DFT results

When IrP₃(100)/Cu₃TaS₄(100) is calculated with r2SCAN+rVV10, the shortest nearest-neighbour distance across the interface is 2.31 Å.
We ran r2SCAN+rVV10 on NbB(111)/CaPdF₆(011̄2) and found that its shortest nearest-neighbour distance across the interface is 1.39 Å and its dipole-induced potential shift at the interface is -2.56 eV.
When ZrN(100)/AlO₂H(100) is calculated with r2SCAN+rVV10, the shortest nearest-neighbour distance across the interface is 1.69 Å and the dipole-induced potential shift at the interface is 0.182 eV.
We ran r2SCAN+rVV10 on TiN(100)/InSe(0001) [P6₃/mmc] and found that its shortest nearest-neighbour distance across the interface is 3.01 Å and its dipole-induced potential shift at the interface is -1.33 eV.
When Cu(111)/Y₂Si₂O₇(110) is calculated with r2SCAN+rVV10, the shortest nearest-neighbour distance across the interface is 2.07 Å and the dipole-induced potential shift at the interface is 1.05 eV.
We ran r2SCAN+rVV10 on NbGa₃(101)/Ca₃SnO(100) and found that its shortest nearest-neighbour distance across the interface is 2.00 Å and its dipole-induced potential shift at the interface is 2.48 eV.
We ran r2SCAN+rVV10 on TiAl₃(101)/ZnTe(110), fit 2 and found that its shortest nearest-neighbour distance across the interface is 2.55 Å and its dipole-induced potential shift at the interface is 0.198 eV.
We ran r2SCAN+rVV10 on TiSi₂(111) [Fddd]/In₆S₇(001) and found that its shortest nearest-neighbour distance across the interface is 2.19 Å and its dipole-induced potential shift at the interface is -0.394 eV.